DFT results

BaO$_8$Pb$_2$Ta$_2$ (space group #160) / DFT (PBEsol) / ΔH$_f$: -2.36 eV/atom
CdScAlS2Te2 (space group C2) / AM05 (remark: doubtful: it includes the strain energy of another functional's geometry) / ΔH$_f$: -0.80 eV/atom